Computed values

We ran DFT-PBEsol on a (010) film of BaSnS2 (about 12 Å thick, with Pb for the outermost Ba) and found that its electron affinity is 3.25 eV.
We ran DFT-PBE on the (11-20) surface of HfAlN2F (P-6m2) (8.3 Å film) and found that its electron affinity is 3.46 eV.
When the (010) surface of HfZrO4 (Pc) (5.0 Å film) is calculated with HSE06@PBE, the electron affinity is 3.18 eV.
We ran vdW-DF-cx on the (100) surface of TiZrO4 (P-421m) (9.5 Å film) and found that its electron affinity is 4.39 eV.
We ran DFT (LDA) on a 2D form of 1T-hafnium diselenide (3 layers) and found that its electron affinity is 5.35 eV.
We ran DFT-PBE on a film with its surfaces parallel to the (110) planes of yttrium scandium indium nitride (YScInN3) (about 10 Å thick) and found that its electron affinity is 3.00 eV.
When the (110) surface of TiSnS4 (Imma) (10.2 Å film) is calculated with DFT-r2SCAN, the electron affinity is 5.43 eV.
We ran DFT-PBEsol on the (11-20) surface of Ga3P2As (P3m1) (3.9 Å film) and found that its electron affinity is 3.71 eV.
We ran DFT-PBE on the (100) surface of zirconium germanate (ZrGeO4) (I-4m2) (5.7 Å film) and found that its electron affinity is 3.64 eV.
Experimentally, BN (cubic, F-43m) has an electron affinity of -0.3 eV. We ran DFT (LDA) on a 2D form of rhombohedral boron nitride (1 layer) and found that its electron affinity is 1.48 eV.
We ran DFT-PBEsol on a 2D form of Bi3Sb3Se3Te5S (remark: doubtful) and found that its electron affinity is 4.41 eV.
When the (110) surface of zinc-blende SiGe (F-43m) (11.9 Å film, hydrogen-capped) is calculated with DFT-HSE06, the electron affinity is 3.23 eV.
We ran DFT (LDA) on the (100) surface of ordered Ge0.5Si0.5O2 (P-421m) (4.3 Å film) and found that its electron affinity is 5.95 eV.
When a 2D form of α-platinum(IV) oxide (P-3m1) (5 layers) is calculated with DFT-r2SCAN, the electron affinity is 5.67 eV.
When the (010) surface of ordered Mg0.25Cd0.5Hg0.25Se (Cm) (8.6 Å film) is calculated with HSE06@PBE, the electron affinity is 4.13 eV.
When the (001) surface of wolframite nickel(II) tungstate (7.4 Å film) is calculated with DFT-HSE06, the electron affinity is 4.67 eV.
When the (11-20) surface of Cd4SSeTe2 (R3m) (6.6 Å film) is calculated with DFT-PBEsol, the electron affinity is 3.98 eV.
We ran HSE06@PBE on the (11-20) surface of B2NP (R3m) (8.6 Å film) and found that its electron affinity is 4.10 eV.
In experiments on GaSe (phase not stated), the electron affinity is 3.35 eV. We ran HSE06@PBE on a 2D form of beta-gallium(II) selenide (P63/mmc) (1 layer) and found that its electron affinity is 3.45 eV.
When a film with its surfaces parallel to the (110) planes of indium(III) phosphide (InP) (about 8 Å thick) is calculated with DFT-HSE06, the electron affinity is 3.66 eV.
When the (11-20) surface of ordered Cd0.5Zn0.5Te (P3m1) (4.5 Å film) is calculated with DFT-PBE, the electron affinity is 3.23 eV.
When a 2D form of lead(II) bromide (PbBr2) (Cmce) (4 layers) is calculated with DFT-HSE06, the electron affinity is 4.05 eV.
We ran DFT-PBE on the (100) surface of PbFCl-type SrFCl (8.3 Å film) and found that its electron affinity is 1.52 eV.
We ran DFT-r2SCAN on the (010) surface of aluminum gallium arsenide (AlGa2As3) (Cmc21) (3.5 Å film) and found that its electron affinity is 3.24 eV.
When the (110) surface of zircon-type hafnium orthosilicate (4.7 Å film) is calculated with DFT-PBE, the electron affinity is 3.92 eV.
When a 2D form of AsSbI6 (R3) (2 layers) is calculated with PBEsol+D3(BJ), the electron affinity is 3.81 eV.
We ran PBE+D3(BJ) on a 2D form of ordered In0.5Ga0.5Se (R3m) (2 layers) (remark: doubtful) and found that its electron affinity is 4.73 eV.
When the (100) surface of alpha-CdSO4 (Pmn21) (6.5 Å film) is calculated with DFT-PBEsol, the electron affinity is 4.61 eV.
We ran HSEsol on the (10-10) surface of lonsdaleite (C) (P63/mmc) (10.8 Å film, hydrogen-capped) and found that its electron affinity is 0.84 eV.
We ran SCAN on a 2D form of ordered GaTe0.5Se0.5 (remark: doubtful) and found that its electron affinity is 3.61 eV.
When the (100) surface of ordered GaP0.4As0.6 (Imm2) (5.9 Å film) is calculated with DFT-PBEsol, the electron affinity is 4.95 eV.
We ran PBE+D3(BJ) on the (11-20) surface of ordered InP0.5As0.5 (R3m) (6.3 Å film) and found that its electron affinity is 4.45 eV.